DFT results

We ran rev-vdW-DF2 on Ir(acac)3 on Ir(211) with 5.5 preadsorbed O atoms per nm² (1.82 nm² cell, acac: acetylacetonate) (remark: the layer rearranges into a higher form than its reference, and a lower one may exist; the search may have missed a lower arrangement of the layer) and found that its minimum bond length from adsorbed-species carbon to surface iridium is 2.15 Å, its minimum bond length from adsorbed-species oxygen to surface iridium is 2.13 Å, its longest carbon-carbon bond length in the adsorbate is 1.50 Å, its maximum Ir–O bond distance in the adsorbate is 2.05 Å and its maximum C–O bond distance in the adsorbate is 1.41 Å.